Simulation summary

rVV10 gives Ga substituting for Al in V2Ir3Al [P4/mmm] (1 in 4) (remark: doubtful: it includes the strain energy of another functional's geometry) a substitution energy of 1.1 eV.